Simulation summary

At the r2SCAN meta-GGA level, a (11-20) slab of Zr2AgZn6 in P6/mmm (7.6 Å thick film) shows an average DOS within approximately ±0.2 eV of the Fermi level of 0.709 states/eV per atom.
At the r2SCAN meta-GGA level, BaCu2P2 in I4/mmm shows an average DOS within approximately ±0.2 eV of the Fermi level of 0.495 states/eV per atom.
At the vdW-DF-cx level, the (11-20) surface of Hf3ZrC2N2 in R3m (8.1 Å film) shows an average DOS within approximately ±0.2 eV of the Fermi level of 0.301 states/eV per atom.
At the DFT (PBEsol) level, the (11-20) surface of Cr4AuGaC2 in P-6m2 (7.1 Å film) shows an average DOS within approximately ±0.2 eV of the Fermi level of 0.853 states/eV per atom, a DOS spin polarization near EF of 13.23 % and a maximum atom-resolved spin moment of 2.071 Bohr magnetons.
According to DFT (PBEsol), a (100) slab of Ni2AuIn in I-4m2 (3.8 Å thick film) has an average DOS within approximately ±0.2 eV of the Fermi level of 1.179 states/eV per atom, a DOS spin polarization near EF of -51.21 % and a maximum atom-resolved spin moment of 0.390 Bohr magnetons.
At the HSE12s level, a (110) slab of CoFe in Pm-3m (5.9 Å thick film) shows an average DOS within approximately ±0.2 eV of the Fermi level of 0.118 states/eV per atom, a DOS spin polarization near EF of 60.72 % and a maximum atom-resolved spin moment of 3.479 Bohr magnetons.
According to HISS, a (11-20) slab of Sc2CuGa3 in P3m1 (8.4 Å thick film) has an average DOS within approximately ±0.2 eV of the Fermi level of 0.385 states/eV per atom.
At the r2SCAN meta-GGA level, the (100) surface of Ti3Zr2C2N3 in C2/m (9.0 Å film) shows an average DOS within approximately ±0.2 eV of the Fermi level of 0.406 states/eV per atom.
At the DFT (PBEsol) level, a (100) film of TiRhSi (≈12 Å thick, Ti → Ta substitution at the outermost Ti sites) shows an average DOS within approximately ±0.2 eV of the Fermi level of 0.665 states/eV per atom.
At the vdW-DF3-opt2 level, a (11-20) film of PtPd2Te6 (~10 Å thick ({10-10} of the parent hexagonal lattice)) shows an average DOS within approximately ±0.2 eV of the Fermi level of 0.376 states/eV per atom.
According to DFT (PBEsol), the (100) surface of SrCuNiP2 in I-4m2 (6.0 Å film) (remark: doubtful) has an average DOS within approximately ±0.2 eV of the Fermi level of 0.487 states/eV per atom.
At the r2SCAN meta-GGA level, a (100) slab of Nb3Ge2 in P4/mbm (6.8 Å thick film) shows an average DOS within approximately ±0.2 eV of the Fermi level of 0.948 states/eV per atom.
At the r2SCAN meta-GGA level, a (110) slab of Heusler HfNi2Ga (4.2 Å thick film) shows an average DOS within approximately ±0.2 eV of the Fermi level of 0.862 states/eV per atom.
At the HSE06 hybrid DFT level, a (100) slab of La2NiAl4Ge2 in I4/mmm (8.5 Å thick film) shows an average DOS within approximately ±0.2 eV of the Fermi level of 0.393 states/eV per atom.
According to HSE03, a (010) slab of La6P5S in C2/m (6.3 Å thick film) has an average DOS within approximately ±0.2 eV of the Fermi level of 0.350 states/eV per atom.
At the HSE06 hybrid DFT level, a (110) film of Pd3Te (≈14 Å thick, Pd → Pt substitution at the outermost Pd sites) (remark: doubtful: the cells may differ in a second way, such as a distortion that only some of them made, so their differences needn't come from the stated change) shows an average DOS within approximately ±0.2 eV of the Fermi level of 0.404 states/eV per atom.
According to vdW-DF2, a (110) slab of Sc5IrNi4 in P4/mmm (4.4 Å thick film) (remark: doubtful) has an average DOS within approximately ±0.2 eV of the Fermi level of 0.811 states/eV per atom.
According to DFT (PBEsol), the (111) surface of La2NiGa6 in Fm-3m (10.2 Å film) has an average DOS within approximately ±0.2 eV of the Fermi level of 0.590 states/eV per atom.
At the DFT (PBEsol) level, a (010) slab of Au3InAl in P21/m (6.4 Å thick film) shows an average DOS within approximately ±0.2 eV of the Fermi level of 0.419 states/eV per atom.
According to PBEsol+SOC, the (101) surface of PdFeOTe in P4/nmm (3.5 Å film) (remark: doubtful: the cells may differ in a second way, such as a distortion that only some of them made, so their differences needn't come from the stated change) has an average DOS within approximately ±0.2 eV of the Fermi level of 0.869 states/eV per atom and a maximum atom-resolved spin moment of 2.994 Bohr magnetons.
According to vdW-DF3-opt1, a sheet of GaSnTe in R-3m (number of layers: 2) has an average DOS within approximately ±0.2 eV of the Fermi level of 0.135 states/eV per atom.
According to r2SCAN meta-GGA, chromium diarsenide in C2/m has an average DOS within approximately ±0.2 eV of the Fermi level of 0.379 states/eV per atom.
According to r2SCAN meta-GGA, a (110) slab of Sc4RuAg3 in P4/mmm (9.2 Å thick film) has an average DOS within approximately ±0.2 eV of the Fermi level of 0.812 states/eV per atom.
At the HSE06 hybrid DFT level, Hf2Nb2C3 in C2/m shows an average DOS within approximately ±0.2 eV of the Fermi level of 0.258 states/eV per atom.